DFT results

When a neutral V_Zn center (site 2 of 2) in orthorhombic zinc cadmium arsenide (Zn3CdAs8) (C222, No. 21) (24-atom cell, from the pure elements) is calculated with GGA-PBEsol, the formation energy E_f is 1.90 eV.
When the (110) surface of zinc-blende MgSe (F-43m) (4.2 Å film) is calculated with GGA-PBEsol, the E_surf is 0.44 J/m^2.
We ran PBE+rVV10L on bcc Fe(111) surface (7.2 Å film) and found that its net magnetization is 2.41 μB/atom.
We ran GGA-PBEsol on a (0001)-cut slab of tantalum germanide (TaGe2) (about 11 Å thick, with As for the outermost Ge) and found that its average DOS within approximately ±0.2 eV of the Fermi level is 0.331 states/eV per atom.
We ran GGA-PBEsol on the (010) surface of NaLiAl2O4 (C2/m) (5.7 Å film) and found that its E_vac − E_CBM is 1.99 eV.
Experiment gives SnS2 (berndtite, P-3m1) a formation enthalpy of -153.6 kJ/mol (298 K). When tetragonal tin sulfide (SnS2) (I-42d, No. 122) is calculated with GGA-PBE (remark: doubtful: it includes the strain energy of another functional's geometry), the heat of formation is -0.32 eV per atom.
We ran LDA on a (0001) slab of hexagonal tantalum silicide (TaSi) (P63/mmc, No. 194) (9.8 Å film) and found that its average nearest-neighbor distance is 2.448 Å, its slab thickness d between the centres of the outermost atoms is 7.948 Å and its min. internuclear distance is 2.407 Å.
We ran GGA-PBE on a neutral Cd vacancy in CdO (F-43m) (32-atom cell) and found that its cell spin magnetic moment is 1.992 μ_B and its largest on-site spin moment is 0.277 μ_B.
We ran GGA-PBEsol on tetragonal In2BP2As(100) surface (I-4m2, No. 119) (3.8 Å film) and found that its E_surf is 0.46 J/m^2.
When a neutral V_As center (site 2 of 2) in monoclinic Ga5P3As2 (Cm, No. 8) (30-atom cell) is calculated with PBEsol+D3(BJ) (remark: doubtful), the cell spin magnetic moment is 0.001 μ_B and the largest on-site spin moment is 0.000 μ_B.
When the (11-20) surface of InAlNSb (P3m1) (3.9 Å film) is calculated with GGA-PBE, the calculated Eg^dir is 1.622 eV.
When orthorhombic Pd2GeSi(100) surface (Pmn21, No. 31) (5.2 Å film) is calculated with GGA-PBEsol, the electron work function is 4.61 eV.
When orthorhombic Nb2AsP(010) surface (Imm2, No. 44) (5.1 Å film) is calculated with WC+SOC, the electron work function is 4.45 eV.
When a (010) slab of monoclinic silver oxide (Ag3O4) (P21/c, No. 14) (4.6 Å film) is calculated with GGA-PBEsol, the average DOS within approximately ±0.2 eV of the Fermi level is 0.863 states/eV per atom.
We ran PW91 on TaAs2 (C2/m) (remark: doubtful: it includes the strain energy of another functional's geometry) and found that its heat of formation is -0.42 eV per atom.
When a neutral B_i center in hexagonal MgIn5 intermetallic (P-62m, No. 189) (36-atom cell, In-rich) is calculated with GGA-PBE (remark: doubtful), the formation energy E_f is 1.83 eV.
When Zn substituting for Al (next to 4 As) in Al5P3As2 (I-4m2) (1 in 25) is calculated with r²SCAN+D3(BJ), the substitutional energy is 1.65 eV.
We ran PBE0@PBE on beta-Si3N4(0001) surface (7.3 Å film) and found that its ionization potential is 7.07 eV.
We ran WC on a neutral P_Ga center (next to 1 As and 3 P) in CuPt-ordered Ga2PAs (28-atom cell, from the pure elements) and found that its formation energy E_f is 2.51 eV.
We ran PBEsol+D3(BJ) on rhombohedral Cs2HF(11-20) surface (R-3m, No. 166) (6.6 Å film) and found that its calculated band gap Eg is 2.35 eV.
As measured, TiPt3 (Pm-3m) has a = 3.898 Å (L1_2, 298 K). We ran GGA-PBEsol on L12 TiPt3 and found that its unit-cell edge length a is 3.895 Å, its mass per unit volume is 17.79 g/cm³, its average nearest-neighbor distance is 2.754 Å and its min. internuclear distance is 2.754 Å.
We ran HSE06@PBE on GaAlNP (Cm) and found that its calculated Eg^dir is 1.019 eV.
We ran PBE+D3 on hexagonal calcium gallium phosphide (CaGa2P2) (P63/mmc, No. 194) (remark: doubtful: it includes the strain energy of another functional's geometry) and found that its heat of formation is -0.76 eV per atom.
We ran PBEsol+D3(BJ) on trigonal BeCd3S2Se2 (P3m1, No. 156) and found that its calculated largest energy gap near the Fermi level is 0.767 eV and its calculated ε(lowest unoccupied) − ε(highest occupied) is 0.767 eV.
We ran SCAN on the (11-20) surface of GeC5 (P3m1) (6.9 Å film) (remark: doubtful: it includes the strain energy of another functional's geometry) and found that its E_surf is 1.20 J/m^2.
When a Nb_Zr center (site 1 of 3) in trigonal ZrSiC2 (P3m1, No. 156) (16.7% Nb) is calculated with WC (remark: doubtful: the moment doesn't fit the electron count, so bands are partly filled on this k-mesh), the cell spin magnetic moment is 0.594 μ_B and the largest on-site spin moment is 0.291 μ_B.
We ran PBE+D3(BJ) on a neutral S vacancy (next to 3 Mo) in WMoS2Se2 (P3m1) (24-atom cell) and found that its calculated ε(lowest unoccupied) − ε(highest occupied) is 0.054 eV.
We ran GGA-PBE on hcp Ru (P63/mmc, No. 194) and found that its average DOS within approximately ±0.2 eV of the Fermi level is 0.844 states/eV per atom.
When zinc-blende GaN(110) surface (F-43m, No. 216) (6.4 Å film) is calculated with GGA-PBE, the average nearest-neighbor distance is 1.906 Å, the slab thickness d between the centres of the outermost atoms is 4.894 Å and the min. internuclear distance is 1.864 Å.
When a (10-10) slab of trigonal titanium molybdenum nitride (TiMoN2) (P-3m1, No. 164) (7.4 Å film) is calculated with GGA-PBEsol, the E_surf is 2.30 J/m^2.
We ran PET-OMAD-S (machine-learned potential) on a neutral Si vacancy in 3C-SiC (F-43m) (54-atom cell, C-rich) and found that its formation energy E_f is 7.81 eV.
We ran r²SCAN on tetragonal EuSn3 intermetallic (P4/mmm, No. 123) and found that its average DOS within approximately ±0.4 eV of the Fermi level is 0.652 states/eV per atom and its largest on-site spin moment is 6.806 μ_B.